DFT results

Task: estimate the r2SCAN+rVV10 result for a ZrSbSe(011) slab (Immm, orthorhombic).
Answer: work function 4.8 eV

Q: What does r²SCAN give for Cu2In2Se3S (C2, monoclinic)?
A: The density is 5.49 g/cm³, the energy above competing phases is 2 meV/atom and the cohesive energy is 3.47 eV/atom.

Task: estimate the r²SCAN result for GdScO3 (gadolinium scandium oxide) (Pnma, orthorhombic).
Answer: density 6.64 g/cm³, energy above competing phases -6 meV/atom and cohesive energy 7.11 eV/atom
In the lab, it shows a density of 6.638 g/cm³ (perovskite, from unit-cell volume).

Q: What does r²SCAN give for the (112) surface of MnCo2Ga4 (P4/mmm)?
A: The surface energy is 1.4 J/m2.

Task: estimate the AFQMC on cohesion (against r2SCAN+rVV10) result for SrBe2N2 (I4/mcm, tetragonal).
Answer: correction by AFQMC to the cohesive energy -0.23 eV per atom

Q: What does derived from the RPA on formation and cohesion (on r2SCAN's orbitals) give for Sr2GaTaO6 (I4/m)?
A: The formation energy per O atom by the RPA is -5.11 eV.

Q: What does r²SCAN give for the (103) surface of Cs3Te22 (I4/m) (remark: perhaps lowered by a distortion)?
A: The surface energy is 0.1 J/m2.

Q: What does r²SCAN give for a B1 magnesium selenide(100) slab?
A: The surface energy is 0.4 J/m2.

Q: What does r2SCAN+rVV10 give for a Ba4Ti3O10(010) slab (Fmm2, orthorhombic)?
A: The ionization energy is 3.3 eV.

Task: estimate the r²SCAN result for a La2Ni4Zn5(010) slab (Fmmm, orthorhombic) (non-spin-polarized).
Answer: work function 2.8 eV

Q: What does r²SCAN give for the (11-21) surface of Ba5Pt2O9 (P321) (remark: may be polar)?
A: The surface energy is 1.0 J/m2.

Q: What does r2SCAN+rVV10 give for a Nb5S8(0001) slab (P312, trigonal)?
A: The surface energy is 0.2 J/m2.

Q: What does r2SCAN+U+rVV10 give for Cu6CrO8 (Fm-3m, cubic)?
A: The shear modulus is 46 GPa and the Young's modulus is 127 GPa.

Q: What does r²SCAN give for a Mn2RuAl3(131) slab (Pmma, orthorhombic)?
A: The work function is 4.6 eV.

Q: What does r2SCAN+rVV10 give for PbI2Cl2 (C2/c)?
A: The volume is 37 Å³/atom.

Task: estimate the HSE result for AgPF6 (silver(I) hexafluorophosphate) (Fm-3m, cubic).
Answer: theoretical band gap 5.5 eV

Q: What does a photovoltaic cell's simulation (drift-diffusion, with HSE06's gap and AMSET on r2SCAN's bands) give for Sc3InS6 (I41/amd) (light: lamp, lifetime: 1, gap: HSE06, bands: semilocal)?
A: The cell efficiency under the lamp is 16.4 %, the open-circuit voltage under the lamp is 0.76 V, the short-circuit current per watt under the lamp is 331 mA/W and the fill factor under the lamp is 65 %.

Q: What does r²SCAN give for Fe4Ti2O9 (Cc, monoclinic)?
A: The largest atomic moment is 3.64 μB, the magnetisation is 0.00 T and the lead of parallel spins over the best other order is -92 meV per magnetic atom.

Q: What does r²SCAN give for FeMo3S4 (P-1, triclinic)?
A: The density is 5.77 g/cm³, the energy above competing phases is 24 meV/atom and the cohesive energy is 4.87 eV/atom.

Task: estimate the GGA-PBEsol result for Sc6Ni2Si (Immm) (species: H2, start: crystal) (remark: the crystal is unstable).
Answer: energy given off on taking up H2 3.17 eV per molecule

Task: estimate the r²SCAN result for Zn3CrN4 (Pmn21, orthorhombic).
Answer: formation energy -0.3 eV/atom

Q: What does r²SCAN give for ScAsO3 (R3m, rhombohedral)?
A: The volume is 15 Å³/atom.

Task: estimate the r²SCAN result for a L12 TaRh3(221) slab (Pm-3m, cubic).
Answer: surface energy 2.8 J/m2

Q: What does r²SCAN give for the (001) surface of CsLi2(OH)3 (P21/m)?
A: The surface energy is 0.1 J/m2.